[DFT (r2SCAN)] GdNiSn [Pnma, no. 62], Mössbauer hyperfine parameters of 155Gd: Gd Mössbauer isomer shift with respect to a source in SmPd3 = 0.43 mm/s
[DFT (r2SCAN)] Gd2O6Se [I-42m, no. 121], Mössbauer hyperfine parameters of 155Gd: Gd Mössbauer isomer shift with respect to a source in SmPd3 = 0.55 mm/s, electric quadrupole interaction parameter eQV_zz for gadolinium = -9.12 mm/s, EFG tensor eigenvalue V_zz for Gd = -20.7 ×10²¹ V/m², Gd quadrupolar asymmetry parameter η_Q = 0.15
[DFT (r2SCAN)] BGdO5Si [P31, no. 144], Mössbauer hyperfine parameters of 155Gd: Gd Mössbauer isomer shift with respect to a source in SmPd3 = 0.62 mm/s, electric quadrupole interaction parameter eQV_zz for gadolinium = -9.43 mm/s, EFG tensor eigenvalue V_zz for Gd = -21.4 ×10²¹ V/m², Gd quadrupolar asymmetry parameter η_Q = 0.61
[DFT (r2SCAN)] GdHOSe [P21/m, no. 11], Mössbauer hyperfine parameters of 155Gd: Gd Mössbauer isomer shift with respect to a source in SmPd3 = 0.54 mm/s, electric quadrupole interaction parameter eQV_zz for gadolinium = 3.97 mm/s, EFG tensor eigenvalue V_zz for Gd = 9.02 ×10²¹ V/m², Gd quadrupolar asymmetry parameter η_Q = 0.26
[DFT (r2SCAN)] GdO8RbW2 [C2/c, no. 15], Mössbauer hyperfine parameters of 155Gd: Gd Mössbauer isomer shift with respect to a source in SmPd3 = 0.57 mm/s, electric quadrupole interaction parameter eQV_zz for gadolinium = 5.43 mm/s, EFG tensor eigenvalue V_zz for Gd = 12.3 ×10²¹ V/m², Gd quadrupolar asymmetry parameter η_Q = 0.48
[r²SCAN+rVV10] CsGdSe4 [P4/nbm], 155Gd Mössbauer spectrum: Gd Mössbauer isomer shift with respect to a source in SmPd3 = 0.58 mm/s, electric quadrupole interaction parameter eQV_zz for gadolinium = 1.44 mm/s, EFG tensor eigenvalue V_zz for Gd = 3.26 ×10²¹ V/m², Gd quadrupolar asymmetry parameter η_Q = 0.00
[DFT (r2SCAN)] B10CaGd2O19 [C2, no. 5], Mössbauer hyperfine parameters of 155Gd: Gd Mössbauer isomer shift with respect to a source in SmPd3 = 0.64 mm/s, electric quadrupole interaction parameter eQV_zz for gadolinium = -6.67 mm/s, EFG tensor eigenvalue V_zz for Gd = -15.2 ×10²¹ V/m², Gd quadrupolar asymmetry parameter η_Q = 0.40
[DFT (r2SCAN)] Eu3GdO16V4 [C222, no. 21], Mössbauer hyperfine parameters of 155Gd: Gd Mössbauer isomer shift with respect to a source in SmPd3 = 0.60 mm/s, electric quadrupole interaction parameter eQV_zz for gadolinium = 2.37 mm/s, EFG tensor eigenvalue V_zz for Gd = 5.38 ×10²¹ V/m², Gd quadrupolar asymmetry parameter η_Q = 0.29